First-principles data

trigonal MnS2Zn (space group P3m1, trigonal), (10-10) facet, MnS-terminated, with ZnS beneath, from the bulk band edges; HSE06; E_vac − E_CBM 3.2 eV
orthorhombic CdCl3H3O (space group Pnma, orthorhombic), (001) facet, Cl-terminated, with Cl and Cd beneath, from the bulk band edges; HSE06; E_vac − E_CBM 3.5 eV
K2PdCl4 (space group P4/mmm), (111) surface, ending in Cl over K2PdCl2, from the bulk band edges; HSE06; E_vac − E_CBM 4.1 eV
Cd2SnSiP4 (space group I-4), (001) surface, ending in half a plane of P over CdSn, from the bulk band edges; HSE06; E_vac − E_CBM 3.8 eV
monoclinic Al2Te5 (space group C2/m, monoclinic), (20-1) facet, Te-terminated, with Te and Al beneath, from the bulk band edges; HSE06; E_vac − E_CBM 3.7 eV
orthorhombic germanium disulfide, (111) facet, S-terminated, with S and 2 S beneath, from the bulk band edges; HSE06; E_vac − E_CBM 3.4 eV
cubic lead polonide (space group Fm-3m, cubic), (110) facet, terminated by half a plane of PbPo, with PbPo beneath, from the bulk band edges; r2SCAN+rVV10; E_vac − E_CBM 4.1 eV
triclinic ordered In0.25Ga1.75O3 (space group P-1, triclinic), (100) facet, O-terminated, with Ga, O and Ga beneath, from the bulk band edges; HSE06; E_vac − E_CBM 5.2 eV
CdZnSeS (space group P3m1), (10-12) surface, ending in half a plane of S over Zn, from the bulk band edges; HSE06; E_vac − E_CBM 4.8 eV
orthorhombic AlCuSTe (space group I212121, orthorhombic), (101) facet, Te-terminated, with Al beneath, from the bulk band edges; HSE06; E_vac − E_CBM 3.8 eV
orthorhombic GeHoNaO4 (space group Pnma, orthorhombic), (101) facet, terminated by half a plane of Na, with 3 O beneath, from the bulk band edges; r2SCAN (remark: 4f levels left out); E_vac − E_CBM 1.1 eV
orthorhombic Cu2KS4V (space group Ama2, orthorhombic), (010) facet, S-terminated, with K beneath, from the bulk band edges; HSE06; E_vac − E_CBM 2.9 eV
Ca3La2Si4 (space group P21/c), (11-1) surface, ending in half a plane of Ca over La, from the bulk band edges; HSE06; E_vac − E_CBM 1.9 eV
triclinic C12H10Dy2O16 (space group P-1, triclinic), (100) facet, H-terminated, with H, HO (out of DyCHO3), O (out of HO), H (out of HO), O, DyCO2 (out of DyCHO3), H and 2 C beneath, from the bulk band edges; HSE06 (remark: 4f levels left out); E_vac − E_CBM 1.8 eV
monoclinic BaMoO3 (space group Cm, monoclinic), (001) facet, terminated by 3 O, with Ba beneath, from the bulk band edges; r2SCAN+U; E_vac − E_CBM 2.9 eV
orthorhombic copper zinc germanium sulfide, (010) facet, Cu2S2-terminated, with ZnGeS2 beneath, from the bulk band edges; r2SCAN; E_vac − E_CBM 4.2 eV
MgSiTeO6 (space group P-31c), (0001) surface, ending in half a plane of Mg over 3 O, from the bulk band edges; HSE06; E_vac − E_CBM 2.5 eV
rhombohedral ordered Hg0.5Cd0.5Te (space group R3m, rhombohedral), (01-18) facet, HgCdTe2-terminated, with HgCdTe2 beneath, from the bulk band edges; r2SCAN+rVV10; E_vac − E_CBM 5.0 eV
monoclinic Ba4C4F2MgN8 (space group P21/c, monoclinic), (010) facet, terminated by half a plane of N, with 2 Ba beneath, from the bulk band edges; r2SCAN; E_vac − E_CBM 0.6 eV
monoclinic GeSc2Te4 (space group C2/m, monoclinic), (100) facet, terminated by half a plane of Ge, with Te beneath, from the bulk band edges; r2SCAN+rVV10; E_vac − E_CBM 4.4 eV
hexagonal calcium monophosphide (space group P-62m, hexagonal), (11-20) facet, Ca-terminated, with 2 Ca and 6 P beneath, from the bulk band edges; HSE06 (remark: The ionisation energy lies outside the usual range, so it may be wrong); E_vac − E_CBM 0.9 eV
monoclinic cesium diuranate (space group C2/m, monoclinic), (010) facet, Cs2U2O7-terminated, with Cs2U2O7 beneath, from the bulk band edges; r2SCAN; E_vac − E_CBM 2.6 eV
orthorhombic Ag2BaTe2 (space group Pnma, orthorhombic), (001) facet, Te-terminated, with Ag beneath, from the bulk band edges; HSE06; E_vac − E_CBM 3.9 eV
orthorhombic CaTiO3 (space group Pnma), (100) surface, ending in 2 O over Ca, from the bulk band edges; HSE06; E_vac − E_CBM 3.6 eV